| crystal | space group | case | theory | remark | mass-weighted atomic displacement between the relaxed 0 and -1 charge states [amu^½ Å] | largest atomic displacement between the 0 and -1 charge states [Å] |
|---|---|---|---|---|---|---|
| 4H-SiC | P63mc | Cl on C's site next to interstitial H, on the hexagonal site of C, net spin 0 μB at charge 0 and 1 μB at charge -1 | DD-r²SCAN | depends on the cell's size | 1.52 | 0.26 |
| alpha-alumina | R-3c | Mg_Al center, net spin 1 μB at charge 0 and 0 μB at charge -1 | HISS | - | 1.72 | 0.17 |